With PBEsol, we obtain for CoAg (Pm-3m) a density of states within about 0.2 eV of the Fermi level of 1.111 states/eV per atom, a mean Fermi velocity of 3.027 10⁵ m/s, a spin polarisation near the Fermi level of -73.88 %, an elastic constant C11 of 146.7 GPa, an elastic constant C12 of 162.9 GPa and an elastic constant C44 of 123.4 GPa.
Calculations on HfTaNb2N4 (P2/m) with PBE yield a density of states within about 0.2 eV of the Fermi level of 0.381 states/eV per atom.
With PBE+D3(BJ), we obtain for purple gold (AuAl2) (ε_[001] = +1.6%, uniaxial) a density of states within about 0.2 eV of the Fermi level of 0.302 states/eV per atom, a mean Fermi velocity of 10.85 10⁵ m/s, an energy relative to the unstrained cell of 0.872 meV/atom and a uniaxial stress, positive in tension of 1.036 GPa.
With AM05, we obtain for NbTiSi4 (Amm2) (in the unit cell of HfTiSi4) a density of states within about 0.2 eV of the Fermi level of 0.459 states/eV per atom.
Calculations on InAu3O2 (R-3m) with PBE+U (remark: doubtful) yield a density of states within about 0.2 eV of the Fermi level of 0.043 states/eV per atom.
Calculations on GaAlNAs (P3m1) (+2.4% strain along the [11-20] axis, no transverse cell relaxation) with RPBE yield a density of states within about 0.2 eV of the Fermi level of 0.093 states/eV per atom.
With PBEsol, we obtain for FeCoPtNi (Pmmm) (-1.5% strain along the [010] axis, no transverse cell relaxation) (remark: doubtful: the k-mesh, or the interpolation on it, may be too coarse) a density of states within about 0.2 eV of the Fermi level of 0.726 states/eV per atom, a mean Fermi velocity of 3.670 10⁵ m/s and a spin polarisation near the Fermi level of -35.35 %.
With SCAN, we obtain for Fe6PtNi (P4/mmm) a density of states within about 0.2 eV of the Fermi level of 0.621 states/eV per atom, a spin polarisation near the Fermi level of -62.34 % and a largest spin moment on one atom of 2.956 μB.
With PBEsol, we obtain for CdHg2Se2Te (Imm2) (in the unit cell of CdPb2Se2Te) a density of states within about 0.2 eV of the Fermi level of 0.549 states/eV per atom.
With PBEsol, we obtain for hcp Ru (P63/mmc) (at 4 GPa) a density of states within about 0.2 eV of the Fermi level of 0.778 states/eV per atom, a mean Fermi velocity of 6.686 10⁵ m/s and a melting point of 2827 K. In the lab, Ru (hexagonal, P63/mmc) at ambient pressure shows a melting point of 2334 °C.
With LDA, we obtain for L12 Ag3In (remark: doubtful) a density of states within about 0.2 eV of the Fermi level of 0.285 states/eV per atom.
Calculations on HgBiO2 (R-3m) with PBE+D3 yield a density of states within about 0.2 eV of the Fermi level of 0.557 states/eV per atom and a mean Fermi velocity of 3.334 10⁵ m/s.
Calculations on PtPd2NiSi4 (Pm) with PBEsol yield a density of states within about 0.2 eV of the Fermi level of 0.268 states/eV per atom.
Calculations on Sr2BiNbO6 (P4/mmm) with PBEsol yield a density of states within about 0.2 eV of the Fermi level of 0.123 states/eV per atom.
With PBEsol, we obtain for AlB2 (P6/mmm) (+0.75% biaxial strain in the (10-10) plane) a density of states within about 0.2 eV of the Fermi level of 0.126 states/eV per atom, an energy relative to the unstrained cell of 1.361 meV/atom and a mean in-plane stress, positive in tension of 3.442 GPa.
Calculations on Cu2NiSnSe4 (I-4) (+1.5% biaxial strain in the (110) plane) with PBE yield a density of states within about 0.2 eV of the Fermi level of 0.720 states/eV per atom.
With PBEsol, we obtain for rutile-type TaO2 a density of states within about 0.2 eV of the Fermi level of 0.397 states/eV per atom.
With r²SCAN, we obtain for LiSc2Ga2 (P4/mbm) ((100) biaxial strain, ε = +2.4%) (remark: doubtful: the k-mesh, or the interpolation on it, may be too coarse) a density of states within about 0.2 eV of the Fermi level of 0.715 states/eV per atom.
Calculations on B2 AgZn (ε_[111] = +1%, uniaxial) with r2SCAN+D3(BJ) yield a density of states within about 0.2 eV of the Fermi level of 0.240 states/eV per atom and a mean Fermi velocity of 14.58 10⁵ m/s.
With PBEsol, we obtain for PrFe2Ge2 (I4/mmm) (remark: doubtful) a density of states within about 0.2 eV of the Fermi level of 1.412 states/eV per atom, a spin polarisation near the Fermi level of 60.90 % and a largest spin moment on one atom of 1.881 μB.
With LDA+SOC, we obtain for InGaNAs (P3m1) (ε_[0001] = +2.4%, uniaxial) a density of states within about 0.2 eV of the Fermi level of 0.113 states/eV per atom.
With SCAN, we obtain for CsCl-type RhMn a density of states within about 0.2 eV of the Fermi level of 0.791 states/eV per atom, a spin polarisation near the Fermi level of 69.17 % and a largest spin moment on one atom of 3.634 μB. As measured, RhMn (tetragonal CuAu (L1_0) type, P4/mmm) has an ordered moment of 2.3 μB (for Mn, 77 K, neutron diffraction).
Calculations on Sr2NbSnO6 (P4/mmm) (4 GPa) with rev-vdW-DF2 yield a density of states within about 0.2 eV of the Fermi level of 0.372 states/eV per atom.
Calculations on WIrO4 (Cmmm) with revTPSS yield a density of states within about 0.2 eV of the Fermi level of 0.258 states/eV per atom.
With LDA, we obtain for Hf2SeTe3 (P3m1) a density of states within about 0.2 eV of the Fermi level of 0.316 states/eV per atom.
With PBE, we obtain for Ta3SiGe4 (P-43m) a density of states within about 0.2 eV of the Fermi level of 0.699 states/eV per atom.
Calculations on Zr3NbC4 (R-3m) ((0001) biaxial strain, ε = -1%) with PBEsol yield a density of states within about 0.2 eV of the Fermi level of 0.267 states/eV per atom, an energy relative to the unstrained cell of 4.314 meV/atom and a mean in-plane stress, positive in tension of -5.514 GPa.
Calculations on AuAgPb3 (C2) (ε_[001] = -1.5%, uniaxial) with LDA yield a density of states within about 0.2 eV of the Fermi level of 0.433 states/eV per atom.
With WC, we obtain for TiBiMn2O6 (R3) a density of states within about 0.2 eV of the Fermi level of 0.414 states/eV per atom, a spin polarisation near the Fermi level of -99.99 % and a largest spin moment on one atom of 3.793 μB.
Calculations on Ti2NbC2N (I4mm) (in the unit cell of Ti2VC2N) with PBEsol yield a density of states within about 0.2 eV of the Fermi level of 0.316 states/eV per atom.
Calculations on SrNbO3 (Imma) with PBE yield a density of states within about 0.2 eV of the Fermi level of 0.242 states/eV per atom.
With PBE+SOC, we obtain for CdBi2 (P6/mmm) a density of states within about 0.2 eV of the Fermi level of 0.639 states/eV per atom and a mean Fermi velocity of 7.356 10⁵ m/s.